Computed values

Calculations on the (0001) surface of La3Co3Bi in P63/m (6.3 Å film) with r²SCAN yield a surface energy of 1.05 J/m².
With HSE06, we obtain for substitutional magnesium on the sodium site in NaSeAsS in Cc, No. 9 (substitution level 1/8) (remark: doubtful: it includes the strain energy of another functional's geometry) a substitution energy of 0.21 eV.
With rev-vdW-DF2, we obtain for substitutional tantalum on the hafnium site in hafnium(IV) telluride in P-3m1, No. 164 (biaxial ε_∥ = -2.4% on (0001), 11.1% Ta) a density of states within about 0.4 eV of the Fermi level of 0.341 states/eV per atom.
Calculations on the (0 1 0) GaIn2Mg3 surface in Cmmm, No. 65 (film 20.4 angstroms in thickness) with GGA-PBEsol yield a density of states within about 0.2 eV of the Fermi level of 0.458 states/eV per atom.
With GGA-PBEsol, we obtain for substitutional lead on the indium site in Al3InP4 in Pc, No. 7 (substitution level 1/4) a calculated widest gap near the Fermi level of 0.598 eV and a calculated gap between filled and empty levels of 0.000 eV.
With N12, we obtain for the (010) surface of TlHfSe2Cl in P21/m (11.3 Å film) an ionization energy of 5.27 eV.
Calculations on the (100) surface of Mn2ZrGe2 in I4/mmm (5.6 Å film) with r2SCAN+rVV10 (remark: doubtful: it includes the strain energy of another functional's geometry) yield a surface energy of 1.95 J/m².
With r²SCAN, we obtain for substitutional cadmium on the zinc site (4-fold site) in Zn4Ba3Si4 in C2/m, No. 12 (substitution level 1/12) a lattice constant a of 6.507 Å, a lattice constant b of 25.15 Å, a lattice constant c of 4.388 Å, a mean distance from the doped site to its 4 nearest neighbours of 2.753 Å and a change in volume per atom of 1.106 %.
Calculations on the (0 0 1) AlFe2 surface in I4_1/amd, No. 141 (film 16.7 angstroms in thickness) with LDA yield a work function of 4.40 eV.
With r²SCAN, we obtain for Ge5Si in P-62m, No. 189 a formation energy of 0.02 eV per atom.
With HSE06, we obtain for Fe substituting for Ir (5-fold site) in Ir5Ge7 in I4mm (1 in 15) a substitution energy of 2.39 eV.
With SevenNet-l3i5 (machine-learned potential), we obtain for Co2W in Fd-3m, No. 227 a volume of 12.2 Å³ per atom.